At the DFT (PBEsol) level, random substitution of molybdenum by niobium in Mo in Im-3m (defect-to-lattice-site ratio 6.0:100) shows a root-mean-square displacement of the atoms from their lattice sites of 0.02 Å and a largest principal strain against the perfect crystal at equal volume (in any cell, uncertain by up to 2 points) of 0.1 %.
According to DFT (PBEsol), random substitution of silicon by zinc in NiSi in Pnma (Si-site fraction 6%, overall site fraction 3.1/100) has a root-mean-square displacement of the atoms from their lattice sites of 0.06 Å and a largest principal strain against the perfect crystal at equal volume (in any cell, uncertain by up to 2 points) of 2.1 %.
According to DFT (PBEsol), random substitution of ruthenium by magnesium in AlRu in Pm-3m (Ru-site fraction 12%, overall site fraction 6.1/100) has a root-mean-square displacement of the atoms from their lattice sites of 0.12 Å and a largest principal strain against the perfect crystal at equal volume (in any cell, uncertain by up to 2 points) of 0.4 %.
At the DFT (PBEsol) level, random substitution of silicon by chlorine in ZrSi2 in Cmcm (Si-site fraction 9%, overall site fraction 5.9/100) shows a root-mean-square displacement of the atoms from their lattice sites of 0.13 Å and a largest principal strain against the perfect crystal at equal volume (in any cell, uncertain by up to 2 points) of 0.5 %.
At the DFT (PBEsol) level, random substitution of aluminum by zirconium in Al in Fm-3m (defect-to-lattice-site ratio 12.0:100) shows a root-mean-square displacement of the atoms from their lattice sites of 0.12 Å and a largest principal strain against the perfect crystal at equal volume (in any cell, uncertain by up to 2 points) of 1.1 %.
According to DFT (PBEsol), random substitution of tungsten by rhodium in W in Im-3m (defect-to-lattice-site ratio 12.0:100) has a root-mean-square displacement of the atoms from their lattice sites of 0.07 Å and a largest principal strain against the perfect crystal at equal volume (in any cell, uncertain by up to 2 points) of 0.2 %.
At the DFT (PBEsol) level, random substitution of aluminum by scandium in AlSc2 in P63/mmc (Al-site fraction 18%, overall site fraction 5.9/100) shows a root-mean-square displacement of the atoms from their lattice sites of 0.19 Å and a largest principal strain against the perfect crystal at equal volume (in any cell, uncertain by up to 2 points) of 0.5 %.
At the DFT (PBEsol) level, random substitution of iridium by tungsten in AlIr in Pm-3m (Ir-site fraction 6%, overall site fraction 2.8/100) shows a root-mean-square displacement of the atoms from their lattice sites of 0.04 Å and a largest principal strain against the perfect crystal at equal volume (in any cell, uncertain by up to 2 points) of 0.3 %.